## Sn3AlSr in I4mm
SOGGA11 results
mean atomic volume: 30 Å3/atom

## AlNbO4 in F-43m
r²SCAN results
remark: without LO-TO splitting
top zone-centre optical mode: 1043 cm-1

## CdSbP in C2
HSE06 results
lowest optical-branch frequency at the BZ center (negative for an imaginary mode): 50.65 cm-1

## Ru2MoTi3 in Cmmm
r²SCAN results
mean atomic volume: 15 Å3/atom

## Al5As3Sb2 in Imm2, (001) plane strained biaxially by +1%
TM results
E_strained − E_unstrained: 1.453 meV/atom
⟨σ∥⟩ (tension positive): 0.925 GPa

## AlGaAs2 in P3m1, (0001) plane strained biaxially by +1.5%
HSE06 results
computed band-gap energy: 1.4 eV

## CuNi4Hf in F-43m
PBEsol results
computed band-gap energy: 0.0 eV

## AlHgRbF6 in P312, fixed RbHgGaF6 cell
r²SCAN results
lowest optical-branch frequency at the BZ center (negative for an imaginary mode): 53.15 cm-1

## body-centered cubic elemental lithium, uniaxially strained by +1.2% along [001]
rev-vdW-DF2 results
electronic density of states near the Fermi level (within about 0.2 eV): 0.484 states/eV per atom
mean Fermi velocity ⟨vF⟩: 8.300 10⁵ m/s
E_strained − E_unstrained: -0.031 meV/atom
tension-positive uniaxial stress: -0.047 GPa

## Cu3Pd in Cmcm
r²SCAN results
resistivity ρ at 300 K: 3 uOhm cm

## GaAlMg2As2O2 in Pc
r²SCAN results
E_form: -1.5 eV per atom

## Cd2BaRb2O4 in C2/m
r²SCAN results
mean atomic volume: 21 Å3/atom

## MgCd2Sn in P4/mmm
HSE06 results
elastic tensor component C33: 69.03 GPa
elastic tensor component C44: 11.83 GPa
polycrystalline Poisson's ratio ν (Hill average): 0.388
aggregate compressional wave velocity VP: 3.134 km/s
transverse elastic wave velocity in the polycrystal: 1.343 km/s
elastic-constant Debye temperature TD: 159.1 K

## CsClF6 in R-3, (0001) plane strained biaxially by -0.8%
PBEsol results
mean atomic volume: 17 Å3/atom

## MnNa3H6 in R-3
HSE06 results
computed band-gap energy: 2.5 eV

## Sc2S in P63/mmc, fixed Sc2Se cell
r2SCAN+rVV10 results
electronic density of states near the Fermi level (within about 0.2 eV): 1.662 states/eV per atom